compound	space group	functional	work of adhesion to Al(001) by r2SCAN+rVV10 [J/m²]	energy of the interface with Al(001) by r2SCAN+rVV10 [J/m²]	wetting ratio with Al(001) by r2SCAN+rVV10
Co3Ni	P63/mmc	r2SCAN+rVV10	3.59	0.44	1.464